Simulation summary

Formula; Symmetry; Case; Theory; Remark; Result; lab value
LaY3O4F4; I4mm; -; DFT-PBEsol; -; "one-third of the trace of the high-frequency dielectric tensor 3.518; directionally averaged long-wavelength refractive index 1.876; extraordinary minus ordinary refractive index -0.128"; -
InBiSb2O6; Pc, no. 7; -; DFT-PBEsol; -; "one-third of the trace of the high-frequency dielectric tensor 5.040; directionally averaged long-wavelength refractive index 2.245"; -
CaB2SiO6; R-3, no. 148; -; AK13; -; "one-third of the trace of the high-frequency dielectric tensor 2.837; directionally averaged long-wavelength refractive index 1.684; extraordinary minus ordinary refractive index -0.107"; -
InBN2; P-4m2, no. 115; P = 1.5 GPa; DFT-PBEsol; doubtful; "one-third of the trace of the high-frequency dielectric tensor 8.203; directionally averaged long-wavelength refractive index 2.864"; -
ordered In0.75Al0.25P; R3m, no. 160; shear strain of +1.5% between the [11-20] and [0001] directions; DFT-PBEsol; doubtful; "one-third of the trace of the high-frequency dielectric tensor 10.34; directionally averaged long-wavelength refractive index 3.216"; -
MgLi2SnSe3Te; Cm, no. 8; -; DFT-PBEsol; doubtful; "one-third of the trace of the high-frequency dielectric tensor 6.162; directionally averaged long-wavelength refractive index 2.482"; -
ferroelectric LiTaO3; R3c, no. 161; -; r²SCAN+D3(BJ); -; "one-third of the trace of the high-frequency dielectric tensor 4.628; directionally averaged long-wavelength refractive index 2.151; extraordinary minus ordinary refractive index 0.009"; electronic permittivity = 4.53 (single crystal, along c, 300 K, infrared reflectivity fit), refractive index = 2.175 (single crystal, at 589 nm), size of the birefringence = 0.002 (stoichiometric, negative sign)
NiAs-type MgS; P63/mmc; -; HLE16; -; "one-third of the trace of the high-frequency dielectric tensor 4.530; directionally averaged long-wavelength refractive index 2.128; extraordinary minus ordinary refractive index -0.008"; "MgS (Fm-3m): refractive index = 2.268 (at 589 nm, 298 K); MgS (rock-salt, Fm-3m): electronic permittivity = 5.11"
GaAlBP3; P3m1, no. 156; -; DFT-PBEsol; doubtful; "one-third of the trace of the high-frequency dielectric tensor 9.960; directionally averaged long-wavelength refractive index 3.156"; -
ScYS3; R3c, no. 161; -; r²SCAN+D3(BJ)-ATM; -; "one-third of the trace of the high-frequency dielectric tensor 6.489; directionally averaged long-wavelength refractive index 2.547; extraordinary minus ordinary refractive index -0.005"; -
KCdSbBrCl5; P1, no. 1; -; DFT (r2SCAN); -; "one-third of the trace of the high-frequency dielectric tensor 3.179; directionally averaged long-wavelength refractive index 1.783"; -
Ca2SnF8; C2/m, no. 12; -; DFT (r2SCAN); -; "one-third of the trace of the high-frequency dielectric tensor 2.166; directionally averaged long-wavelength refractive index 1.472"; -